Q: What does r²SCAN give for tetragonal Ba8N8O16Ta7W (P4mm)?
A: The volume is 14.2 Å³ per atom.